Computed values

Formula; Space group; System; Functional; Remark; Result
bare rutile SnO2(110); -; ordered monolayer of the carboxylic acid C12H22O2 (R-COOH → RCOO* + H*, R = undec-10-enyl, H* on a surface anion); optB88-vdW on rev-vdW-DF2 geometries; "not checked against measurements; sensitive to the slab's thickness; a small difference, which magnifies errors; at one density or more, not every molecule is bonded to the surface; at one density or more, protons moved, so the layer isn't quite the equation's product"; reaction energy per added molecule (on going from 3.11 to 4.66 per nm², negative if favourable) -2.2 eV
SiMe3Cl adsorbed on fluorinated anatase TiO2(001), with 4.7 terminal F per nm²; -; coverage 0.78 per nm², intact; rev-vdW-DF2//r2SCAN+rVV10; "not checked against measurements; the real surface's reconstruction is left out; at best metastable, as a reacted form is lower in r2SCAN+rVV10"; adsorption energy (negative if bound) -0.40 eV
a-Al₂O₃ (7.2 OH/nm²); -; C atom (bonded to 2 H, C and Si) of intact adsorbed (3-aminopropyl)triethoxysilane, coverage 0.45 per nm²; HSE06 ΔSCF on r2SCAN+rVV10 geometries; "not checked against measurements; one small patch, and a learned potential made the glass; the surface is metastable, as it has a lower form"; core-level C 1s binding-energy shift (relative to C bonded to 2 H, C and Si in gaseous APTES) 0.07 eV
clean MgO(100) slab; -; ligand transfer O* + POCl3 → O-POCl2* + Cl*, which hands Cl to a top Mg atom (originally bonded to 5 O), 1.41 nm² cell; rev-vdW-DF2//r2SCAN+rVV10; "not checked against measurements; a lower path may exist"; "activation barrier (from the start of the path) 0.32 eV; transition-state energy (relative to the separated reactants) -0.23 eV; reverse barrier 1.16 eV; overall barrier (largest rise from any state to a later one) 0.32 eV"
bare Ir(111); -; "band of the twist of CH2 bonded to C and Ir (mixed with the rock of CH3 bonded to C; one mode per cell) at the reacting site after the step ZnEt* → Zn* + Et* (earlier: ZnEt2 dissociates at its bond to Et), 1.0 nm² cell"; r2SCAN+rVV10; "noisy force constants; the product may have lower forms"; share of the named motion in the band 50 %
amorphous-phase AlN; -; reaction Al-N + CH3OH → Al-OCH3 + H-N of one molecule with one Al-N bond, at one 1.9 Å bond picked for a low transition state, with the attacked Al bonded to 4 N, and the leaving N to 5 Al at angles of 85°, 96°, 104° and 133° to the bond; r2SCAN+rVV10; "barely checked against measurements; a learned potential made the glass; other bonds change too; probably about 0.2 eV too low, to judge by coupled cluster on molecules; the search is unsure in glasses with a metal; includes the molecule's move from another atom, where it may react more easily; next to no barrier is left with zero-point energy; the attacked bond doesn't fully break"; activation barrier (from the molecule's lowest state beside the bond) 0.01 eV
amorphous gallium zinc oxide with an atomic Ga:Zn ratio of 2:1; -; "O atom (bonded to 2 Ga and 1 Zn; 2.91 Å from the defect) at interstitial H (charge -1; as H on metal; nearest metals Ga at 1.5 Å, Ga at 2.6 Å, Ga at 2.8 Å, Ga at 3.1 Å and Zn at 3.1 Å)"; HSE06 on r2SCAN geometries; "such values missed their lab check; a learned potential made the glass; usually not the lowest form at this charge; includes a lasting rearrangement of the glass"; quadrupole coupling C_Q of ¹⁷O 5.25 MHz
cubic Sc₂O₃; Ia3̄, cubic; interstitial N (Nᵢ), in the lowest form on its migration path; HSE06; "a rival form or path lies close; not checked against measurements"; "relaxation volume (charge +3, Fermi level at the valence band top) 13.6 Å³; relaxation volume (charge +3, Fermi level at the conduction band bottom) 17.6 Å³"
amorphous gallium zinc oxide with an atomic Ga:Zn ratio of 1:5; -; O atom (bonded to 4 Zn at 1.87 to 2.07 Å), defect-free, quenched sample 4; HSE06 on r2SCAN geometries; "such values missed their lab check; a learned potential made the glass"; quadrupole coupling C_Q of ¹⁷O -2.32 MHz
4H-SiC (P63mc) doped with 7.6×10²⁰ cm⁻³ Bi (1.56% of the C sublattice); -; periodic array of neutral dopants, site beside 4 Si (hexagonal), at the undoped r2SCAN lattice, site symmetry 3m, no spin-orbit coupling; HSE06 on r2SCAN geometries; "not checked against measurements; another form is close in energy, and other methods may prefer it"; "shift on doping of the lowest level into which the conduction band edge splits -0.505 eV; spectral weight of the lowest level into which the conduction band edge splits 19 %; shift on doping of the second-lowest level into which the conduction band edge splits -0.101 eV; spectral weight of the second-lowest level into which the conduction band edge splits 11 %; shift on doping of the third-lowest level into which the conduction band edge splits 0.020 eV; spectral weight of the third-lowest level into which the conduction band edge splits 65 %"
missing N atom near the interface of an Al₂O₃ film on Al₀.₂₅Ga₀.₇₅N(0001); -; 0.9 Å into the Al0.25Ga0.75N from interface 2, the N face, (000-1), of Al0.25Ga0.75N against Al2O3, at a site bonded to 1 Al + 3 Ga, Fermi level at the VBM of Al0.25Ga0.75N, against N2 molecules; HSE06; "one site in one model; not checked against measurements"; "formation energy (charge +2) -1.07 eV; formation energy (charge +1) -0.07 eV; formation energy (charge 0) 3.59 eV; formation energy (charge -1) 7.64 eV"
adsorbate-free GaN(101̄0); -; ordered monolayer of the alcohol C18H38O (R-OH → RO* + H*, R = octadecyl, H* on a surface anion), 2.43 molecules per nm², 2 per cell; rev-vdW-DF2; -; "number of gauche bonds in the tails 0 per cell; mean number of bonds to the surface 1 per molecule; mean bond length from the molecule's O to the surface's Ga 1.83 Å"
Ti₅Si₃; P6₃/mcm, hexagonal; fluorine trapped by the titanium vacancy, the lowest of the inequivalent Ti sites, F next to 5 Ti; r²SCAN; -; "vibrational energy ħω of F in the fixed host (lowest of three modes) 30 meV; vibrational energy ħω of F in the fixed host (middle of three modes) 32 meV; vibrational energy ħω of F in the fixed host (highest of three modes) 35 meV"
bare tetragonal W₂N(001), of the β-Mo₂N type; -; ordered monolayer of the carboxylic acid C19H38O2 (R-COOH → RCOO* + ½ H2, R = octadecyl), 5.46 molecules per nm², 1 per cell; optB88-vdW on rev-vdW-DF2 geometries; "not checked against measurements; the uncoated surface has a lower, rebuilt form"; reaction energy per molecule (from the uncoated surface and the gas, negative if favourable) -4.98 eV
(001) surface of monoclinic WO₃, bare at first, after ligand exchange of 1.8 O per nm² at a ratio of 2 Br per O; -; 1.08 nm² cell; HSE06//r2SCAN+rVV10; -; shift of the vacuum level from the unmodified surface (against the potential deep in the slab) 0.23 eV
amorphous gallium zinc oxide with an atomic Ga:Zn ratio of 5:1; -; "O atom (bonded to 3 Ga; 3.34 Å from the defect) at interstitial H (charge +1; as a hydroxyl; nearest metals Ga at 2.4 Å, Zn at 2.5 Å, Zn at 2.5 Å, Ga at 2.6 Å and Ga at 2.8 Å)"; r²SCAN; "not checked against measurements; a learned potential made the glass; without the cell's charged background, about 0.2 eV higher per unit of positive charge; with the core hole its sign may differ"; "initial-state O 1s binding-energy shift (relative to its element's mean in the defect-free film) 0.65 eV; initial-state O 1s binding-energy shift (relative to the same atom without the defect) 0.14 eV"
the reactant complex of the gas-phase ligand exchange Ti(CH3)2I2 + Al(CH3)3 → Ti(CH3)3I + Al(CH3)2I; -; singlet; PBE0-D3(BJ)//ωB97X-D3(BJ); not checked against measurements; enthalpy at 298 K relative to the separated reactants -31.2 kJ/mol
excess fluorine atom in a-Ir₄₅Ta₅₅; -; mean over cells, at the highest saddle of the easiest endless path; r²SCAN; a learned potential made the glass; "distance from F to the nearest host atom 2.04 Å; coordination number of F 3.7"
α-cristobalite SiO₂(101) surface with 4.9 single silanol groups per nm²; -; "O atom (in C3H9O4Si; bonded to 2 O) of the adsorbed product of the step O-SiHMe(OEt)* + O3 → O-SiMe(OEt)(OOOH)* (earlier: SiHMe(OEt)2 binds at O-H and loses OEt as EtOH), coverage 0.61 per nm²"; r2SCAN on r2SCAN+rVV10 geometries; "the product may have lower forms; less sure, as electrons probably drifted into a level that the hole pulls down"; "Bader charge of O (with the core hole, counting its charge) 0.04 e; adsorbate's gain of Bader electrons with the core hole (which overstates the charge transfer) 0.18"
Ti; P63/mmc; free-standing 1.11 nm thick (10-11) film, 10 atomic layers, both faces Ti-terminated and cut 0.37 Å above the next layer, 300 K, current along [1-210], by projection on atomic spheres; r²SCAN; "magnetic here, unlike the bulk, perhaps spuriously; functionals differ widely on its moments"; "share of the ballistic conductance (layer 1 from the top) 8.9 %; share of the ballistic conductance (layer 2 from the top) 12.2 %; share of the ballistic conductance (layer 3 from the top) 8.8 %; share of the ballistic conductance (layer 4 from the top) 9.3 %; share of the ballistic conductance (layer 5 from the top) 10.8 %"
SiH₃-SiH₃ + H2O in water, Si-Si bond cleavage (cluster model of silicon); -; 4 further explicit waters, in pure water, associative path; B3LYP-D4/C-PCM; this method missed its lab check; Gibbs energy rise at 25 °C (between the two points that set ωB97M-V's barrier) 144.8 kJ/mol
Si₀.₅Ge₀.₅(100) in which the dimer Si carries OH and the dimer Ge carries H, alternating sides along the row; -; "band of the Hf-O stretch of O bonded to Hf and Si (mixed with the Si-O stretch of O bonded to Hf and Si; motion of the slab's own bonds; one mode per cell) at the reacting site after the step O-H* + HfCl4 → O-HfCl3* + HCl, 1.2 nm² cell"; r2SCAN+rVV10; "not checked against measurements; one random arrangement of the alloy; the product may have lower forms"; infrared intensity (per cell, field normal to the surface) 0.4 km/mol
Ga₂O₃ with an amorphous structure; -; hydroxyl's O at interstitial H (charge +1); r2SCAN with a full core hole; "such values missed their lab check; a learned potential made the glass; some sites include a lasting rearrangement of the glass"; "shift of the onset of the O K-edge absorption (relative to the same atom without the defect, mean over 31 sites) 1.72 eV; shift of the onset of the O K-edge absorption (relative to the same atom without the defect, lowest of 31 sites) 0.84 eV; shift of the onset of the O K-edge absorption (relative to the same atom without the defect, highest of 31 sites) 2.73 eV; scatter (1σ) of the shift of the onset of the O K-edge absorption (over 31 sites) 0.51 eV; shift of the onset of the O K-edge absorption (relative to the same atom without the defect, mean over the 26 sites where it's bonded to 2 Ga) 1.75 eV; shift of the onset of the O K-edge absorption (relative to the same atom without the defect, mean over the 5 sites where it's bonded to 3 Ga) 1.53 eV"
amorphous indium gallium oxide with an atomic In:Ga ratio of 1:2; -; "O atom (bonded to 1 In and 2 Ga; 3.15 Å from the defect) at interstitial H (charge -1; as H on metal; nearest metals Ga at 1.6 Å, Ga at 1.8 Å, Ga at 2.9 Å, Ga at 3.1 Å and In at 3.2 Å)"; LAK on r2SCAN geometries; "such values missed their lab check; a learned potential made the glass; usually not the lowest form at this charge; includes a lasting rearrangement of the glass"; quadrupole coupling C_Q of ¹⁷O 6.10 MHz